DFT results

- Sc5C3N (P63mc, No. 186): PET-MAD-S 1.6 (machine-learned potential) (remark: without LO-TO splitting) maximum zone-center phonon frequency (no LO-TO splitting) 620 cm⁻¹
- HfTi2GaB (P4/mmm): LDA density of electronic states g(E) within roughly 0.2 eV on either side of the Fermi level 0.650 states/eV per atom
- Ba2NiCu (R3m, No. 160): rSCAN (remark: doubtful: it includes the strain energy of another functional's geometry) E_f 0.03 eV atom⁻¹
- LuCo4Au (F-43m, No. 216): r2SCAN E_f -0.18 eV atom⁻¹